α-cristobalite SiO₂(101) slab bearing 4.9 single silanols (≡Si-OH) per square nanometer of surface, band of the O-H stretch of weakly hydrogen-bonded OH bonded to Si (one mode per cell) at the reacting site before the step O-Ru(C5H5)* + H2O + H2O → O-Ru(OH)* + CpH + H2O (earlier: RuCp2 binds at O-H and loses Cp as CpH), 1.6 nm² surface cell; r²SCAN+rVV10 (remark: not checked against measurements); infrared intensity (per cell, field normal to the surface): 11 km/mol